formula; case; theory; remark; net Al growth per cycle (200 °C) [atoms/nm²]; net Ru growth per cycle (200 °C) [atoms/nm²]; net Al growth per cycle (300 °C) [atoms/nm²]; net Ru growth per cycle (300 °C) [atoms/nm²]; net Al growth per cycle (400 °C) [atoms/nm²]; net Ru growth per cycle (400 °C) [atoms/nm²]
thermal ALD of RuAl on Al/Ru-terminated RuAl(110) from Ru(C6H6)(chd), then Al(CH3CH(CH2)CH3)3; doses: 10 Pa for 2 s then 100 Pa for 10 s, with 5 s purges, chd: 1,3-cyclohexadiene; a mean-field microkinetic model on rev-vdW-DF2 (worse than guessing on published processes); "this model missed its lab check; the model has no sink for the precursor's carbon, so any that stays limits growth; no growth of RuAl, with solid C favoured; that may be false, as this functional puts deposition too far uphill"; 0.00; 0.00; 0.00; 0.00; 0.00; 0.00